First-principles data

- tetragonal Ag1 Au4 Sn3 Sr2 in P$\bar{4}$m2, #115: PBEsol electronic DOS in a window of about ±0.2 eV centered on the Fermi energy 0.365 states/eV per atom
- trigonal As1 Sb1 Zn1 in P3m1, #156, -4.5% biaxial strain in the (0001) plane, other dimensions held: optPBE-vdW electronic DOS in a window of about ±0.2 eV centered on the Fermi energy 0.358 states/eV per atom, mean carrier speed at the Fermi energy 9.753 10⁵ m/s, ΔE vs. the undeformed cell 38.40 meV/atom, average of the two in-plane principal stresses (tension taken as positive) -6.630 GPa
- tetragonal Al5 Co1 Ni4 in P4/mmm, #123, on the lattice of Ni4AgAl5: r2SCAN electronic DOS in a window of about ±0.2 eV centered on the Fermi energy 0.458 states/eV per atom
- monoclinic Ag2 Au2 Ga1 in C2/c, #15: TASK electronic DOS in a window of about ±0.2 eV centered on the Fermi energy 0.289 states/eV per atom
- orthorhombic Cr1 Sb2 Ti6 in Amm2, #38, +1% uniaxial strain along [001]: PBEsol electronic DOS in a window of about ±0.2 eV centered on the Fermi energy 1.086 states/eV per atom, ΔE vs. the undeformed cell 0.117 meV/atom, longitudinal stress in uniaxial tension (+) or compression (−) 0.606 GPa
- rock salt TbTe, +1% biaxial strain in the (110) plane: LDA (VWN) electronic DOS in a window of about ±0.2 eV centered on the Fermi energy 7.692 states/eV per atom, mean carrier speed at the Fermi energy 0.446 10⁵ m/s, spin polarization near the Fermi level -94.67 %, maximum site-projected spin moment 5.595 μB
- monoclinic Al4 N1 P2 Sb1 in Pm, #6: HSE06 electronic DOS in a window of about ±0.2 eV centered on the Fermi energy 0.074 states/eV per atom
- tetragonal Ir1 Pd1 Si1 in P4/nmm, #129: HSE06 electronic DOS in a window of about ±0.2 eV centered on the Fermi energy 0.486 states/eV per atom
- AlNbC2 in P4/mmm: PBEsol electronic DOS in a window of about ±0.2 eV centered on the Fermi energy 0.240 states/eV per atom, mean carrier speed at the Fermi energy 4.802 10⁵ m/s
- cubic I6 Nb1 Rb2 in Fm$\bar{3}$m, #225: PBEsol electronic DOS in a window of about ±0.2 eV centered on the Fermi energy 0.910 states/eV per atom, G$_{H}$ 6.13 GPa, Young's modulus E in the Hill approximation 15.94 GPa, C$_{11}$ 18.22 GPa, C$_{12}$ 10.71 GPa, C$_{44}$ 8.52 GPa
- trigonal Al3 Cu2 Ru1 in P$\bar{3}$m1, #164: r2SCAN electronic DOS in a window of about ±0.2 eV centered on the Fermi energy 0.293 states/eV per atom
- tetragonal Ir1 Ni2 Sn1 in P4/mmm, #123: LDA electronic DOS in a window of about ±0.2 eV centered on the Fermi energy 1.135 states/eV per atom, mean carrier speed at the Fermi energy 1.999 10⁵ m/s